Compound & Space group & Case & Theory & Fundamental gap from one-shot GW on top of r2SCAN with SOC included [eV] & Energy separation between spin-up and spin-down conduction band minima from single-shot GW on r2SCAN with SOC [eV] & Energy of the lowest unoccupied d level above the conduction band minimum (G0W0 on r2SCAN, with SOC) [eV] \\
\hline
cubic Ni$_{2}$GeO$_{4}$ & Fd-3m & start: r²SCAN & spin-polarised G0W0@r2SCAN (with r2SCAN+U's spin-orbit coupling added) & 3.65 & 0.00 & 0.86 \\